Calculated properties

formula	space group	theory	valence spin splitting [meV]	valence spin splitting coefficient α [eV Å]	conduction spin splitting [meV]
rubidium silver magnesium chloride (Rb2AgMgCl5)	Cmc21	r2SCAN + SOC	110	0.41	0.00